A vanadium substitutional on Si next to a Mg substitutional on Si in 4H-silicon carbide (4H polytype, charge +1, Cs symmetry, local vibrational mode: the 3rd highest of 4, mostly of atoms other than the defect's Mg, in a phonon gap) was studied in DFT (r2SCAN), where its mode KE fraction on one C (2.15 Å from defect Mg) equals 0.35, its greater of the fractional contributions to the mode kinetic energy from the 2 C neighbours 2.11 Å away from the Mg of the defect equals 0.13, its fraction of the mode's kinetic energy on a nearby C atom equals 0.08, its kinetic energy fraction of the mode localized on the smaller contributor of the 2 C neighbors at 2.11 Å from the defect Mg equals 0.05 and its mode KE fraction on one C (2.09 Å from defect Mg) equals 0.03.